DFT results

crystal & case & theory & result \\
\hline
[WO(OH)2(H2O)3]2+ in water & distorted octahedral, S = 0 & B3LYP-D4/C-PCM with no outer waters & W–O bond length for the oxo ligand 1.693 angstrom; W–O(hydroxide) bond distance 1.849 angstrom; shortest W–OH2 bond length 2.125 angstrom; longest W–OH2 bond length 2.240 angstrom \\
[WO2(OH)2(H2O)2] in aqueous solution & distorted octahedral, S = 0 & B3LYP-D4/C-PCM with no outer waters & W–O bond length for the oxo ligand 1.736 angstrom; W–O(hydroxide) bond distance 1.942 angstrom; W–O(water) bond distance 2.371 angstrom \\